First-principles data

According to DD-PBE0, an O vacancy in amorphous In-Ga-Zn oxide (In:Ga:Zn = 4:1:1) (174-atom sample no. 2) (remark: a learned potential made the glass; not checked against measurements; corrected for the glass's own relaxation) has a transition level below conduction band (+2/0, between each charge's most stable site) of -0.02 eV.
According to DD-PBE0, Cl on O's site in amorphous InGaZnO4 (cooled at 3 K/ps) (at an O site originally bonded to Zn at 2.02 Å, In at 2.07 Å, Zn at 2.10 Å, In at 2.12 Å) (remark: a learned potential made the glass; not checked against measurements; one site in one model; the ion has left its site, so it's more like an interstitial near a neutral vacancy; includes a lasting rearrangement of the glass) has a transition level below conduction band (+1/-1) of -0.38 eV.
According to DFT-r2SCAN, amorphous gallium zinc oxide (Ga:Zn = 1:5 in atomic ratio) with interstitial oxygen (at a site where it relaxes in charge state 0 to a peroxide ion, with O–Zn bonds of 2.01, 2.05 and 2.08 Å on one O and 2.00 and 2.14 Å on the other) (remark: a learned potential made the glass; not checked against measurements, and a related check on crystals missed; the RPA puts such levels lower in energy; one site in one model; includes a lasting rearrangement of the glass) has a transition level below conduction band (0/-2) of 0.89 eV.
At the DFT-r2SCAN level, V_O in a-In-Ga-Zn-O (In:Ga:Zn = 3:2:1) (174-atom supercell, sample 4) (remark: a learned potential made the glass; not checked against measurements; the RPA puts such levels lower in energy) shows a transition level below conduction band (+2/0, between each charge's most stable site) of -0.59 eV.
At the DFT-HSE06 level, a vacancy of N beside a vacancy of N in free-standing monolayer h-BN (remark: the conduction band edge is a weakly bound state; such values missed their lab check) shows a transition level below conduction band (+2/+1) of 6.84 eV, a transition level below conduction band (+1/0) of 4.97 eV and a transition level below conduction band (0/-1) of 1.19 eV.
According to HISS, the N_O defect in a-In-Zn-O (In/Zn = 5/1) (at the oxygen site whose three bonds to indium measured 2.06, 2.13 and 2.24 Å before defect formation) (remark: a learned potential made the glass; not checked against measurements, and a related check on crystals missed; a single hole may be bound too weakly; one site in one model; includes a lasting rearrangement of the glass) has a transition level below conduction band (+1/0) of 0.33 eV and a transition level above valence band (+1/0) of 2.49 eV.
At the HISS level, the O-site Cl dopant in amorphous InGaZnO (In/Ga/Zn = 2/1/1) (O site originally coordinated by Zn (1.94 Å) and three In (2.12, 2.14 and 2.19 Å)) (remark: a learned potential made the glass; not checked against measurements; one site in one model; includes a lasting rearrangement of the glass) shows a transition level below conduction band (+1/-1) of -0.24 eV.
According to DFT-r2SCAN, oxygen interstitial (O_i) in a-In-Ga-Zn-O with In:Ga:Zn = 1:2:1 (at a site where it rests at charge 0 as a peroxide ion, with O bonded to Zn at 2.08 Å, Ga at 2.17 Å, In at 2.22 Å, and O bonded to Ga at 2.12 Å, In at 2.18 Å) (remark: a learned potential made the glass; not checked against measurements, and a related check on crystals missed; a single hole may be bound too weakly; one site in one model; a lower form of another sort isn't counted) has a transition level below conduction band (0/-1) of 0.77 eV and a transition level above valence band (0/-1) of 0.64 eV.
At the DFT-r2SCAN level, the N_O defect in a-Ga-Zn-O (Ga/Zn = 1/1) (oxygen position formerly bound to one gallium (1.80 Å) and two zinc atoms (1.85, 1.96 Å)) (remark: a learned potential made the glass; not checked against measurements, and a related check on crystals missed; the RPA puts such levels lower in energy; one site in one model) shows a transition level below conduction band (+1/-1) of 1.00 eV.
At the DFT-HSE06 level, amorphous gallium zinc oxide (Ga:Zn = 5:1 in atomic ratio) with interstitial oxygen (at a site where it rests at charge 0 as a peroxide ion, with O bonded to Ga at 1.82 Å, and O bonded to Zn at 1.92 Å, Ga at 1.92 Å) (remark: a learned potential made the glass; not checked against measurements, and a related check on crystals missed; the RPA puts such levels lower in energy; one site in one model) shows a transition level below conduction band (0/-2) of 1.74 eV.
At the HSE06 (relaxed in HSE06) level, the O-site Cl dopant in amorphous InGaZnO (In/Ga/Zn = 2/2/1) (fourfold O site in the pristine host, with Ga at 1.93 Å, In at 2.09 and 2.15 Å, and Zn at 2.15 Å) (remark: a learned potential made the glass; not checked against measurements; one site in one model; includes a lasting rearrangement of the glass) shows a transition level below conduction band (+1/-1) of -0.35 eV.
At the DFT-r2SCAN level, amorphous indium zinc oxide (In:Zn = 2:1 in atomic ratio) with interstitial oxygen (site hosting a peroxide (O₂²⁻) unit at defect charge 0, one O lying 2.11 and 2.23 Å from two In atoms, the other 1.97 Å from Zn and 2.20 Å from In) (remark: a learned potential made the glass; not checked against measurements, and a related check on crystals missed; the RPA puts such levels lower in energy; one site in one model) shows a transition level below conduction band (0/-2) of 0.31 eV.
According to DFT-r2SCAN, the O-site N dopant in amorphous InGaZnO (In/Ga/Zn = 1/1/2) (O site with Zn–O bonds of 1.98 and 2.13 Å and In–O bonds of 2.11 and 2.21 Å before substitution) (remark: a learned potential made the glass; not checked against measurements, and a related check on crystals missed; the RPA puts such levels lower in energy; one site in one model) has a transition level below conduction band (+1/-1) of 0.68 eV.
According to HSE06 (relaxed in HSE06), the N_O defect in a-In-Ga-O (In/Ga = 2/1) (on a host O site, original nearest neighbours Ga (1.85 Å), Ga (1.87 Å) and In (2.30 Å)) (remark: a learned potential made the glass; not checked against measurements, and a related check on crystals missed; one site in one model; may include the glass's own relaxation; the glass itself moved as HSE06 relaxed it) has a transition level below conduction band (+1/0) of 0.66 eV, a transition level below conduction band (0/-1) of 0.32 eV, a transition level above valence band (+1/-1) of 1.84 eV, a transition level above valence band (+1/0) of 1.67 eV and a transition level above valence band (0/-1) of 2.01 eV.
According to HSE06 (relaxed in HSE06), amorphous indium gallium oxide (In:Ga = 1:5 in atomic ratio) with interstitial oxygen (O_a–O_b peroxo species when q = 0, r(O_a–Ga) = 1.89 Å, r(O_a–In) = 2.19 Å, r(O_b–Ga) = 1.92, 1.99 Å) (remark: a learned potential made the glass; not checked against measurements, and a related check on crystals missed; one site in one model; a lower form of another sort isn't counted) has a transition level below conduction band (0/-1) of 1.03 eV, a transition level below conduction band (-1/-2) of 1.96 eV, a transition level above valence band (0/-1) of 2.13 eV and a transition level above valence band (-1/-2) of 1.21 eV.
According to DD-PBE0, hydrogen interstitial (H_i) in a-In-Ga-Zn-O with In:Ga:Zn = 10:1:1 (site-averaged) (remark: a learned potential made the glass; not checked against measurements) has a transition level below conduction band (+1/-1, counting only the hydride at -1) of -1.03 eV.